Calculated properties

Task: estimate the HSE result for ZrLa2CaO6 [R3, no. 146].
Answer: calculated bandgap 6.02 eV

Task: estimate the GGA-PBEsol result for AgCoW2 [Pmm2, no. 25] (at a pressure of 8 GPa).
Answer: cell volume per atom 13.9 Å³ per atom

Q: What does r²SCAN give for AuW2 [I4/mmm, no. 139]?
A: The calculated bandgap is 0.00 eV.

Q: What does HSE give for NbTi2Hf2N5 [R-3m, no. 166] (+2.4% biaxial (0001) strain at constant perpendicular cell length)?
A: The DOS near E_F (about ±0.2 eV) is 0.268 states/eV per atom, the ΔE vs. the undeformed cell is 23.13 meV per atom and the half-trace of the in-plane stress tensor (compression negative) is 13.87 GPa.

Task: estimate the r²SCAN result for Mo2WIr3AlGe2 [Pm].
Answer: DOS near E_F (about ±0.2 eV) 0.886 states/eV per atom

Task: estimate the GGA-PBEsol result for AlMn2Ti [P4/mmm, no. 123].
Answer: μ_orb of the most magnetic element 0.030 μ_B

Task: estimate the r²SCAN result for Ca2RuRhO6 [C2/m].
Answer: cell volume per atom 11.1 Å³ per atom

Q: What does r²SCAN give for TiAgGa [P63/mmc] (+1% biaxial strain in the (0001) plane)?
A: The unit-cell parameter a is 4.468 Å, the c is 5.732 Å, the crystal density is 7.554 g/cc, the average distance from each atom to its closest neighbor is 2.675 Å, the d_min(Ag–first shell) is 2.580 Å and the longest Ag–X distance (X = first-shell neighbor) is 2.951 Å.

Task: estimate the PET-OMAD-S (machine-learned potential) result for V2HfN2 [Immm, no. 71].
Answer: heat of formation -1.33 eV/atom

Q: What does AM05 give for Ge3Sn8C [P3m1] (-3% biaxial strain in the (0001) plane)?
A: The DOS near E_F (about ±0.4 eV) is 0.178 states/eV per atom.

Task: estimate the r²SCAN result for Co3N [P6322] (-0.8% biaxial strain in the (10-10) plane) (remark: doubtful).
Answer: ΔE vs. the undeformed cell 1.416 meV per atom and half-trace of the in-plane stress tensor (compression negative) -2.977 GPa

Task: estimate the GGA-PBEsol result for MgSc3O [Cmcm].
Answer: heat of formation -1.24 eV/atom

Task: estimate the LDA result for GaPt2Sc [P4/mmm, no. 123] (remark: doubtful).
Answer: avg. Fermi velocity v_F 6.623 10⁵ m/s

Task: estimate the GGA-PBEsol result for Hg4Zn2S3Te3 [P3m1] (at 6 GPa).
Answer: cell volume per atom 25.2 Å³ per atom

Task: estimate the PET-OMat-S (machine-learned potential) result for TlSe-type In0.5Ga0.5Se ((001) in-plane biaxial strain of +2.4%).
Answer: ΔE vs. the undeformed cell 4.077 meV per atom and half-trace of the in-plane stress tensor (compression negative) 0.965 GPa

Task: estimate the rev-vdW-DF2 result for MnSn3O8 [R-3m] (on the lattice of MnPt3O8).
Answer: optical absorption threshold at 10 per micron 2.446 eV, reflectivity R(λ = 589 nm) 22.31 %, index of refraction at 589 nm 2.768, k (589 nm) 0.235, index of refraction at 193 nm 1.636 and k (193 nm) 0.909